DFT results

La<sub>2</sub>Cu<sub>2</sub>Zn [C2/c] / r²SCAN / unscreened plasma frequency 2.89 eV / rms Fermi velocity ⟨v_F²⟩^(1/2) 2.93 ×10⁵ m/s / product of electrical resistivity ρ and carrier mean free path λ 18.6 ×10⁻¹⁶ Ω m² / minimum plasma frequency 2.51 eV / Drude plasma energy (maximum over directions) 3.35 eV / ρλ product along the best axis 14.0 ×10⁻¹⁶ Ω m²
Zr<sub>5</sub>Ga<sub>2</sub>Bi<sub>2</sub> [Cmce] / r²SCAN / unscreened plasma frequency 2.27 eV / rms Fermi velocity ⟨v_F²⟩^(1/2) 2.52 ×10⁵ m/s / product of electrical resistivity ρ and carrier mean free path λ 25.4 ×10⁻¹⁶ Ω m² / minimum plasma frequency 1.93 eV / Drude plasma energy (maximum over directions) 2.60 eV / ρλ product along the best axis 19.7 ×10⁻¹⁶ Ω m²
CoSbS<sub>2</sub> [R-3m] / r²SCAN / unscreened plasma frequency 5.34 eV / rms Fermi velocity ⟨v_F²⟩^(1/2) 11.6 ×10⁵ m/s / product of electrical resistivity ρ and carrier mean free path λ 20.2 ×10⁻¹⁶ Ω m² / minimum plasma frequency 1.68 eV / Drude plasma energy (maximum over directions) 6.43 eV / ρλ product along the best axis 14.0 ×10⁻¹⁶ Ω m²
TiCrIr2B2 [P-62m, no. 189] / r²SCAN / unscreened plasma frequency 2.94 eV / rms Fermi velocity ⟨v_F²⟩^(1/2) 3.53 ×10⁵ m/s / product of electrical resistivity ρ and carrier mean free path λ 23.0 ×10⁻¹⁶ Ω m² / minimum plasma frequency 1.16 eV / Drude plasma energy (maximum over directions) 4.81 eV / ρλ product along the best axis 9.47 ×10⁻¹⁶ Ω m²
Ni<sub>3</sub>Au<sub>2</sub>Ga<sub>8</sub> [Cmmm] / r²SCAN / unscreened plasma frequency 5.58 eV / rms Fermi velocity ⟨v_F²⟩^(1/2) 7.36 ×10⁵ m/s / product of electrical resistivity ρ and carrier mean free path λ 12.7 ×10⁻¹⁶ Ω m² / minimum plasma frequency 5.14 eV / Drude plasma energy (maximum over directions) 5.88 eV / ρλ product along the best axis 11.8 ×10⁻¹⁶ Ω m²
La9In2Sn [P4/mmm] / r²SCAN / unscreened plasma frequency 3.12 eV / rms Fermi velocity ⟨v_F²⟩^(1/2) 3.32 ×10⁵ m/s / product of electrical resistivity ρ and carrier mean free path λ 18.1 ×10⁻¹⁶ Ω m² / minimum plasma frequency 2.97 eV / Drude plasma energy (maximum over directions) 3.20 eV / ρλ product along the best axis 17.1 ×10⁻¹⁶ Ω m²
Ca<sub>2</sub>Ir<sub>3</sub>In<sub>9</sub> [Cmcm] / r²SCAN / unscreened plasma frequency 3.03 eV / rms Fermi velocity ⟨v_F²⟩^(1/2) 4.29 ×10⁵ m/s / product of electrical resistivity ρ and carrier mean free path λ 24.9 ×10⁻¹⁶ Ω m² / minimum plasma frequency 2.38 eV / Drude plasma energy (maximum over directions) 3.38 eV / ρλ product along the best axis 21.4 ×10⁻¹⁶ Ω m²
FeCr<sub>4</sub>F<sub>12</sub> [Immm] / r2SCAN+U / unscreened plasma frequency 1.46 eV / rms Fermi velocity ⟨v_F²⟩^(1/2) 2.29 ×10⁵ m/s / product of electrical resistivity ρ and carrier mean free path λ 55.2 ×10⁻¹⁶ Ω m² / minimum plasma frequency 0.03 eV / Drude plasma energy (maximum over directions) 1.89 eV / ρλ product along the best axis 35.3 ×10⁻¹⁶ Ω m²